Calculated properties

We ran DFT-r2SCAN on an O–Al defect pair (O_i–Al_La) in hexagonal lanthana (charge state -2) (remark: such values missed their lab check, which had only other elements) and found that its initial-state ΔBE(La 3d) vs. defect-free crystal (single atom at r = 1.9 Å from defect center) is -0.14 eV, its initial-state La 3d BE shift vs. the perfect crystal (avg. of 2 atoms, 2.4 Å from defect center) is 0.04 eV, its initial-state La 3d BE shift vs. the perfect crystal (avg. of 2 atoms, 4.4 Å from defect center) is 0.02 eV, its initial-state La 3d BE shift vs. the perfect crystal (avg. of 2 atoms, 4.5 Å from defect center) is -0.36 eV, its initial-state ΔBE(La 3d) vs. defect-free crystal (single atom at r = 4.7 Å from defect center) is 0.06 eV and its initial-state La 3d BE shift vs. the perfect crystal (avg. of 2 atoms, 6.3 Å from defect center) is -0.30 eV.